DFT results

clean (100) surface of silicon with p(2×2) ordering of buckled dimers, C atom (bonded to 2 H and 2 C) of intact adsorbed EtCOOH, adsorption density 0.85 nm⁻² | r²SCAN+rVV10 | shortest C–H bond: 1.09 Å | longest C-H bond distance: 1.10 Å | min. C-C bond distance: 1.51 Å | longest C–C bond length: 1.52 Å | vertical offset Δz from the highest non-H atom of the pre-adsorption surface: 2.4 Å
polar o-phase (Pca21) Hf0.5Zr0.5O2 (101) film with 5 layers of metal ions and vacuum on both sides, Ps along c, interleaved Hf and Zr atomic layers, nothing adsorbed | LDA on r²SCAN+rVV10 geometries (remark: not checked against measurements) | energy of the parent bulk crystal relative to the bulk monoclinic (P21/c) phase: 43.3 meV per cation
W_Ga near the a-Al2O3/a-InGa3Zn2O8 interface, a-InGa3Zn2O8 side of interface 1, d = 0.6 Å | TASK (remark: one site in one model; a metastable level in HSE06; the glass itself may hold the carrier; includes a wider rearrangement of the stack; the same calculation in HSE06 missed its lab check) | Fermi level above the amorphous InGa3Zn2O8 VBM at which charge states +2 and +1 have equal formation energy: 2.54 eV
bare ruthenium(0001), tetrakis(dimethylamido)hafnium adsorbed on a full inhibitor layer of C6H6 (bound by C6H6 → C6H6*; 2.5 per nm²), less one molecule per cell,, 1.57 nm² surface unit cell | r²SCAN+rVV10 (remark: not checked against measurements; the inhibitors move aside, over an unknown barrier) | molecular E_ads, negative for exothermic adsorption: -1.09 eV
alpha-Al2O3 (#167), Sb_{Al} center, charge -1, spin 1/2, about C3 symmetry, nucleus: Sb with 3 O at 2.08 Å, part of the defect and with the most spin | HSE06 | ¹²¹Sb quadrupolar coupling constant CQ: 984 MHz | nuclear quadrupole coupling asymmetry η: 0.00 | Voronoi spin population of the atom: 0.537 electrons | s-projected spin magnetization within the atom's PAW sphere: 0.004 electrons | integrated p spin density inside the atomic PAW sphere: 0.455 electrons | d-projected spin magnetization within the atom's PAW sphere: 0.009 electrons
cubic Cu (#225), substitutional Mg (Cu site) at the 1/2⟨110⟩ dislocation of edge character, b = 1/2⟨110⟩, ξ ∥ ⟨112⟩, (111) glide plane, defect repeated periodically every 8.7 Å along the line | RPBE on PBEsol geometries (remark: the same calculation in r2SCAN missed its lab check) | dislocation binding energy Eb (Eb > 0 means attraction): 0.28 eV
gas-phase dissociative ionization e⁻ + MgCp(SMe) → MgCp⁺ + SMe + 2 e⁻ | B2GP-PLYP-D3(BJ)//ωB97X-D3(BJ) (remark: not checked against measurements) | thermochemical reaction threshold ΔE(0 K): 9.81 eV
pristine am-InGaZnO4 surface, C atom (bonded to 2 O and C) of intact adsorbed acetic acid, adsorption density 0.86 nm⁻² | PBEsol ΔSCF on r²SCAN+rVV10 geometries (remark: not checked against measurements; one small patch, and a learned potential made the glass; at best metastable, as a reacted form is lower; less sure, as electrons probably drifted into a level that the hole pulls down) | C 1s binding energy minus that of C bonded to 2 O and C in gaseous AcOH: -0.70 eV
heavily antimony-doped SiGe (F-43m, 1.5×10²¹ dopant atoms/cm³ on 6.25% of the silicon sites), neutral dopants arranged periodically in an ordered alloy, fixed undoped r2SCAN cell, without spin-orbit interaction | r2SCAN (remark: not checked against measurements) | free electrons per dopant: 1
amorphous In-Ga-Zn oxide (In:Ga:Zn = 4:1:1), O atom (bonded to 2 In, 1 Ga and 1 Zn; 2.94 Å from the defect) at interstitial H (charge +1; as a hydroxyl; nearest metals In at 2.7 Å, Ga at 2.7 Å, In at 2.7 Å, In at 2.8 Å and In at 2.9 Å) | LAK on r²SCAN geometries (remark: such values missed their lab check; a learned potential made the glass) | C_Q(¹⁷O): 2.97 MHz
wurtzite GaN (#186), As_{N} center | r²SCAN with HSE06 band edges (remark: a charge may not be stable) | upper limit of the stable charge-state range: 2 e
aqueous In–As oxidation reaction between H2O2 and the InCl2(H2O)–AsH2 molecular cluster model of InAs, +3 explicit H₂O, c(etchant) = 1 mol/L, stepwise oxidation, alternative to the most favorable path found | PBE0-D3(BJ)/SMD//B3LYP-D4 (remark: this method missed its lab check; rough, as a constrained structure stands in for a saddle; the metal has fewer neighbors than in many solids, so may react far more easily than its film; the metal may hold too few waters; ωB97M-V's barriers on metals are below measured ones) | Gibbs free energy of activation ΔG‡ at 25 °C for the greatest climb from the reactants or any previously reached minimum: 95.1 kJ/mol